formula; system; functional; remark; net W growth per cycle (400 °C) [atoms/nm²]
thermal atomic layer deposition of W on W(110) from WF₆ and (CH₃)₃CNH₂, with WF₆ dosed first; doses: 10 Pa for 2 s then 100 Pa for 10 s, with 5 s purges; a mean-field microkinetic model on optB88-vdW//rev-vdW-DF2 (worse than guessing on published processes); "this model missed its lab check; no growth of W, with solid C favoured; that may be false, as this functional puts deposition too far uphill"; 0.00